First-principles data

When (cyclopentadienyl)tris(dimethylamido)hafnium adsorbed on a full inhibitor layer of 1,2,4-triazole (bound by triazole + OH* → C2H2N3* + H2O; 3.4 per nm²) on a-SiO2 with a surface OH coverage of 4.1 per nm² (1.45 nm² of surface per supercell) is calculated with transition-state theory on HSE06-D3(BJ)//r2SCAN+rVV10 (remark: not checked against measurements; one patch of a glass that a learned potential made; the slab has a lower form; with estimated vibrations), the Arrhenius activation energy of molecular desorption (250 °C) is 0.78 eV, the log10 of the rate constant of molecular desorption in s⁻¹ (150 °C) is 9.8, the log10 of the rate constant of molecular desorption in s⁻¹ (250 °C) is 11.6 and the log10 of the rate constant of molecular desorption in s⁻¹ (350 °C) is 12.8.
When Si2H6 adsorbed on amorphous Si3N4, surface groups: 4.3 NH2/nm² + 4.3 NH/nm² (1.16 nm² of surface per supercell) is calculated with transition-state theory on rev-vdW-DF2//r2SCAN+rVV10 (remark: not checked against measurements; one patch of a glass that a learned potential made; the slab has a lower form), the Arrhenius activation energy of molecular desorption (250 °C) is 0.34 eV, the log10 of the rate constant of molecular desorption in s⁻¹ (150 °C) is 11.8, the log10 of the rate constant of molecular desorption in s⁻¹ (250 °C) is 12.6 and the log10 of the rate constant of molecular desorption in s⁻¹ (350 °C) is 13.1.
When bis(ethylbenzene)molybdenum adsorbed on a full inhibitor layer of butanal (bound by butanal → C4H7O* + ½ H2; 4.0 per nm²), less one molecule per cell, on clean W(110) (1.48 nm² of surface per supercell) is calculated with transition-state theory on r2SCAN+rVV10 (remark: not checked against measurements; with estimated vibrations), the Arrhenius activation energy of molecular desorption (250 °C) is 1.00 eV, the log10 of the prefactor of molecular desorption in s⁻¹ (250 °C) is 18.4, the log10 of the rate constant of molecular desorption in s⁻¹ (150 °C) is 6.5, the log10 of the rate constant of molecular desorption in s⁻¹ (250 °C) is 8.8 and the log10 of the rate constant of molecular desorption in s⁻¹ (350 °C) is 10.3.
When tetrakis(ethylmethylamido)hafnium adsorbed on a full inhibitor layer of trimethoxy(propyl)silane (bound by Si(nPr)(OMe)3 → SiC6H15O3* + ½ H2; 1.9 per nm²), less one molecule per cell, on clean Ru(0001) (1.57 nm² of surface per supercell) is calculated with transition-state theory on optB88-vdW//r2SCAN+rVV10 (remark: not checked against measurements; the inhibitors move aside, over an unknown barrier; with estimated vibrations), the Arrhenius activation energy of molecular desorption (250 °C) is 1.92 eV, the log10 of the rate constant of molecular desorption in s⁻¹ (150 °C) is 0.9, the log10 of the rate constant of molecular desorption in s⁻¹ (250 °C) is 5.3 and the log10 of the rate constant of molecular desorption in s⁻¹ (350 °C) is 8.3.
We ran transition-state theory on HSE06-D3(BJ)//r2SCAN+rVV10 on butylphosphonic acid adsorbed on a-Al2O3 with a surface OH coverage of 7.2 per nm² (1.11 nm² of surface per supercell) (remark: not checked against measurements; one patch of a glass that a learned potential made; the slab has a lower form) and found that its Arrhenius activation energy of molecular desorption (250 °C) is 2.56 eV, its log10 of the rate constant of molecular desorption in s⁻¹ (150 °C) is -8.4, its log10 of the rate constant of molecular desorption in s⁻¹ (250 °C) is -2.5, its log10 of the rate constant of molecular desorption in s⁻¹ (350 °C) is 1.4 and its log10 of the rate constant of molecular desorption in s⁻¹ (450 °C) is 4.3.